Computed values

FePd₃Ag (Cmcm) | PBEsol+DMFT | largest lasting moment of a d shell in the paramagnet: 2.991 μB | largest instantaneous moment of a d shell: 3.086 μB
Ba₂MnTaO₆ (Fm-3m), on the lattice of Ba2YbTaO6 | PBEsol+DMFT | largest lasting moment of a d shell in the paramagnet: 3.973 μB | largest instantaneous moment of a d shell: 4.044 μB
Mn₄C₂PSe (P-6m2) | PBEsol+DMFT | largest lasting moment of a d shell in the paramagnet: 2.085 μB | largest instantaneous moment of a d shell: 2.721 μB
FePt₂Mn₆ (C2/m), on the lattice of FePt2Ni6 | PBEsol+DMFT | largest lasting moment of a d shell in the paramagnet: 2.120 μB | largest instantaneous moment of a d shell: 2.813 μB
Mg2Co2Ga3 (C2/m), +2% biaxial strain in the (001) plane | PBEsol+DMFT | largest lasting moment of a d shell in the paramagnet: 0.216 μB | largest instantaneous moment of a d shell: 1.348 μB | mass enhancement of the quasiparticles: 1.363
PdNb₂Se₆ (C2/m), -1.5% biaxial strain in the (100) plane | PBEsol+DMFT | largest lasting moment of a d shell in the paramagnet: 0.000 μB | largest instantaneous moment of a d shell: 1.674 μB | mass enhancement of the quasiparticles: 1.062
Re₅Ni (P4/mmm), on the lattice of Mn5Ni | PBEsol+DMFT | largest lasting moment of a d shell in the paramagnet: 0.033 μB | largest instantaneous moment of a d shell: 1.004 μB | mass enhancement of the quasiparticles: 1.026
Co₅Cu₃ (R-3m) | PBEsol+DMFT | largest lasting moment of a d shell in the paramagnet: 1.044 μB | largest instantaneous moment of a d shell: 1.651 μB | mass enhancement of the quasiparticles: 2.591
FeRhPdMn (I-4m2), at 6 GPa | PBEsol+DMFT | largest lasting moment of a d shell in the paramagnet: 3.519 μB | largest instantaneous moment of a d shell: 3.699 μB
TaVZr₂Se₈ (P-1) | PBEsol+DMFT | largest lasting moment of a d shell in the paramagnet: 1.982 μB | largest instantaneous moment of a d shell: 2.425 μB | mass enhancement of the quasiparticles: 3.059
Ru2Ir9Co (P4/mmm), at 1.5 GPa | PBEsol+DMFT | largest lasting moment of a d shell in the paramagnet: 0.391 μB | largest instantaneous moment of a d shell: 1.568 μB | mass enhancement of the quasiparticles: 1.141
MoS₃ (molybdenum(VI) sulfide) (P6₃) | PBEsol+DMFT | largest lasting moment of a d shell in the paramagnet: 0.000 μB | largest instantaneous moment of a d shell: 1.747 μB
CoS (I4/m) | PBEsol+DMFT | largest lasting moment of a d shell in the paramagnet: 0.265 μB | largest instantaneous moment of a d shell: 1.432 μB | mass enhancement of the quasiparticles: 1.579
Hf₂CoMg (F-43m) | PBEsol+DMFT | largest lasting moment of a d shell in the paramagnet: 0.262 μB | largest instantaneous moment of a d shell: 1.506 μB | mass enhancement of the quasiparticles: 1.186
TiNi2Al5 (P2/m) | PBEsol+DMFT | largest lasting moment of a d shell in the paramagnet: 0.165 μB | largest instantaneous moment of a d shell: 1.632 μB | mass enhancement of the quasiparticles: 1.207
Co4PtNiAl2 (Cmmm) | PBEsol+DMFT | largest lasting moment of a d shell in the paramagnet: 0.610 μB | largest instantaneous moment of a d shell: 1.522 μB | mass enhancement of the quasiparticles: 1.926
TaIr₂Co (Ama2) | PBEsol+DMFT | largest lasting moment of a d shell in the paramagnet: 0.247 μB | largest instantaneous moment of a d shell: 1.488 μB | mass enhancement of the quasiparticles: 1.301
Cu4MnTe3Se (Cm) | PBEsol+DMFT | largest lasting moment of a d shell in the paramagnet: 3.663 μB | largest instantaneous moment of a d shell: 3.802 μB
MgLuNi₄ (F-43m) | PBEsol+DMFT | largest lasting moment of a d shell in the paramagnet: 0.104 μB | largest instantaneous moment of a d shell: 0.995 μB | mass enhancement of the quasiparticles: 1.510
MnNi₂P (P4/mmm) | PBEsol+DMFT | largest lasting moment of a d shell in the paramagnet: 2.879 μB | largest instantaneous moment of a d shell: 3.192 μB
NaLiBa₂Nb₄O₁₂ (I4/mmm) | PBEsol+DMFT | largest lasting moment of a d shell in the paramagnet: 0.137 μB | largest instantaneous moment of a d shell: 1.422 μB | mass enhancement of the quasiparticles: 1.145
In₂Ga₂ZnCuO₈ (Pm), +2% uniaxial strain along [010] | PBEsol+DMFT | largest lasting moment of a d shell in the paramagnet: 0.927 μB | largest instantaneous moment of a d shell: 0.967 μB
PdPt₂Sb₂ (R-3m) | PBEsol+DMFT | largest lasting moment of a d shell in the paramagnet: 0.000 μB | largest instantaneous moment of a d shell: 0.709 μB | mass enhancement of the quasiparticles: 1.006
TiBrI₂ (Ama2), +1% uniaxial strain along [010] | PBEsol+DMFT | largest lasting moment of a d shell in the paramagnet: 0.817 μB | largest instantaneous moment of a d shell: 1.532 μB | mass enhancement of the quasiparticles: 2.135